* SeOF2 in P2_1/m, P = 2 GPa: HSE06+D3 lowest zone-center optical phonon frequency (negative if imaginary) 67.70 cm-1
* BiLi2RbBr6 in R-3: PET-OMat-S (machine-learned potential) volume 36.4 Å³/atom
* MgAgSe2O6 in C2/m, +1.2% uniaxial strain along [100]: r2SCAN maximum first-shell bond length around magnesium 2.146 Å, average strain perpendicular to the loading direction -0.227 %
* SnAlNaTe3Se in P1: PBEsol isotropic aggregate V_P 2.323 km s⁻¹, aggregate shear-wave velocity V_S 1.206 km s⁻¹, Debye temperature from elastic constants 124.1 K